First-principles data

tetragonal ordered Mg0.8Zn0.2O (space group I4/m) (biaxial ε∥ = +1%, (100) plane) was studied in DFT (LDA), where its energy relative to the unstrained cell equals 1.998 meV/atom and its mean in-plane stress, positive in tension equals 3.419 GPa.
rhombohedral Mg2Cd3S3Te2 (space group R3m) (under uniaxial strain of +1.6% in the [11-20] direction, other dimensions fixed) was studied in PET-OMat-S+D3(BJ) (machine-learned potential), where its energy relative to the unstrained cell equals 1.557 meV/atom and its uniaxial stress, positive in tension equals 1.116 GPa.
Within LAK, rutile SnO2 (under uniaxial strain of +1.6% in the [110] direction, other dimensions fixed) is found to have an energy relative to the unstrained cell of 3.605 meV/atom and a uniaxial stress, positive in tension of 6.250 GPa.
monoclinic MgCd2SeSTe (space group Cm) (biaxial ε∥ = +3%, (001) plane) was studied in DFT-PBEsol, where its energy relative to the unstrained cell equals 8.441 meV/atom and its mean in-plane stress, positive in tension equals 1.573 GPa.
Within PET-OMAD-S (machine-learned potential), monoclinic Sr2SnO2SeS (space group Cm) (biaxial ε∥ = +0.5%, (100) plane) is found to have an energy relative to the unstrained cell of 0.388 meV/atom and a mean in-plane stress, positive in tension of 0.577 GPa.
trigonal NbTi3Sb2P2 (space group P3m1) (under uniaxial strain of +3% in the [0001] direction) was studied in PET-OMat-S (machine-learned potential), where its energy relative to the unstrained cell equals 4.725 meV/atom and its uniaxial stress, positive in tension equals 3.083 GPa.
Within bond-order (force field), zinc-blende ZnTe (under uniaxial strain of -1.6% in the [111] direction) is found to have an energy relative to the unstrained cell of 1.540 meV/atom and a uniaxial stress, positive in tension of -1.124 GPa.
monoclinic Ba2LaNbO6 (space group C2/m) (under uniaxial strain of -2% in the [100] direction) was studied in DFT-PBEsol, where its energy relative to the unstrained cell equals 3.145 meV/atom and its uniaxial stress, positive in tension equals -3.198 GPa.
Within PBEsol+D3(BJ)+SOC, NiAs-type BaO (under uniaxial strain of -2.4% in the [1-100] direction) is found to have an energy relative to the unstrained cell of 2.637 meV/atom and a uniaxial stress, positive in tension of -1.778 GPa.
trigonal ScIn2N3 (space group P-3m1) (biaxial ε∥ = -1%, (0001) plane) was studied in DFT-r2SCAN, where its energy relative to the unstrained cell equals 3.731 meV/atom and its mean in-plane stress, positive in tension equals -4.573 GPa.
Within DFT-r2SCAN, Be2Zn3Se4Te (space group R3m) (-2% biaxial strain in the (11-20) plane) is found to have an energy relative to the unstrained cell of 7.460 meV/atom and a mean in-plane stress, positive in tension of -2.806 GPa.
Sc2InGaN4 (space group R3m) (+0.8% uniaxial strain along [0001]) was studied in SCAN+rVV10, where its energy relative to the unstrained cell equals 0.763 meV/atom and its uniaxial stress, positive in tension equals 3.303 GPa.
Within DFT-r2SCAN, LiIrSe2 (space group R-3m) (+3% biaxial strain in the (11-20) plane, other dimensions held) is found to have an energy relative to the unstrained cell of 14.14 meV/atom and a mean in-plane stress, positive in tension of 3.807 GPa.
low cristobalite (SiO2) (biaxial ε∥ = -0.5%, (001) plane) was studied in Tersoff (force field), where its energy relative to the unstrained cell equals 0.232 meV/atom and its mean in-plane stress, positive in tension equals -0.499 GPa.
Within DFT (LDA), Zr3SSe5 (space group P3m1) (-1% biaxial strain in the (0001) plane) is found to have an energy relative to the unstrained cell of 1.689 meV/atom and a mean in-plane stress, positive in tension of -1.116 GPa.
Within PET-OMAD-S (machine-learned potential), In3Ga2P4Sb (space group R3m) (-0.8% biaxial strain in the (0001) plane) is found to have an energy relative to the unstrained cell of 1.116 meV/atom and a mean in-plane stress, positive in tension of -0.937 GPa.
Within DFT-PBEsol, tetragonal Ba2SeH2 (space group I4/mmm) (under biaxial strain of +1% in the (100) plane, other dimensions fixed) is found to have an energy relative to the unstrained cell of 1.321 meV/atom and a mean in-plane stress, positive in tension of 0.896 GPa.
orthorhombic InAl2B2N5 (space group Imm2) (under uniaxial strain of +3% in the [001] direction, other dimensions fixed) was studied in MACE-MPA-0+D3(BJ) (machine-learned potential), where its energy relative to the unstrained cell equals 10.32 meV/atom and its uniaxial stress, positive in tension equals 11.97 GPa.
L12 TiPd3 (under uniaxial strain of +3% in the [111] direction, other dimensions fixed) was studied in OFR2, where its energy relative to the unstrained cell equals 13.51 meV/atom and its uniaxial stress, positive in tension equals 9.785 GPa.
Hg2Zn3S2Te3 (space group Imm2) (+2% uniaxial strain along [100]) was studied in r2SCAN+D3(BJ)-ATM, where its energy relative to the unstrained cell equals 1.964 meV/atom and its uniaxial stress, positive in tension equals 1.158 GPa.
cubic ordered Sr0.75Ca0.25O (space group Pm-3m) (under uniaxial strain of +1% in the [001] direction) was studied in PET-OMat-S (machine-learned potential), where its energy relative to the unstrained cell equals 0.696 meV/atom and its uniaxial stress, positive in tension equals 1.342 GPa.
Within rMS-RPBEl, Al2NP (space group Pmn21) (+3% biaxial strain in the (001) plane) is found to have an energy relative to the unstrained cell of 22.38 meV/atom and a mean in-plane stress, positive in tension of 7.736 GPa.
GeSi3 (space group P-4m2) (-1.5% biaxial strain in the (001) plane) was studied in Tersoff (force field), where its energy relative to the unstrained cell equals 4.332 meV/atom and its mean in-plane stress, positive in tension equals -2.259 GPa.
Within GFN1-xTB (tight binding), zinc-blende GaAs (space group F-43m) (+1.5% shear strain between [110] and [001]) is found to have an energy relative to the unstrained cell of 0.591 meV/atom and a shear stress of 0.532 GPa.
Within PET-OMat-S (machine-learned potential), Sr3Ca3Pt3Ag2Au (space group C2) (+2.4% biaxial strain in the (100) plane, other dimensions held) is found to have an energy relative to the unstrained cell of 9.599 meV/atom and a mean in-plane stress, positive in tension of 2.248 GPa.
Within DFT-PBEsol, monoclinic HgTl2PbBr4 (space group C2/m) (biaxial ε∥ = -1.5%, (010) plane) is found to have an energy relative to the unstrained cell of 1.134 meV/atom and a mean in-plane stress, positive in tension of -0.376 GPa.
rhombohedral SrCO3 (space group R3m) (under uniaxial strain of -1% in the [1-100] direction) was studied in DFT-PBEsol, where its energy relative to the unstrained cell equals 0.488 meV/atom and its uniaxial stress, positive in tension equals -1.227 GPa.
3C-AlN (under uniaxial strain of -3% in the [110] direction, other dimensions fixed) was studied in CHGNet 0.3.0 (machine-learned potential), where its energy relative to the unstrained cell equals 10.10 meV/atom and its uniaxial stress, positive in tension equals -9.747 GPa.
SrLaO4 (space group Cm) (+2.25% biaxial strain in the (100) plane) was studied in DFT-r2SCAN, where its energy relative to the unstrained cell equals 4.186 meV/atom and its mean in-plane stress, positive in tension equals 1.783 GPa.
Within PET-OMat-S (machine-learned potential), B2 NiMn (space group Pm-3m) (+4.5% uniaxial strain along [001], other dimensions held) is found to have an energy relative to the unstrained cell of 12.83 meV/atom and a uniaxial stress, positive in tension of 7.088 GPa.
Within PBEsol+D3(BJ), rhombohedral SrZnO2 (space group R-3m) (biaxial ε∥ = +1.2%, (0001) plane) is found to have an energy relative to the unstrained cell of 1.330 meV/atom and a mean in-plane stress, positive in tension of 1.107 GPa.
Within revTPSS, rhombohedral Li4RaSb2 (space group R-3m) (biaxial ε∥ = +1%, (0001) plane) is found to have an energy relative to the unstrained cell of 1.192 meV/atom and a mean in-plane stress, positive in tension of 0.742 GPa.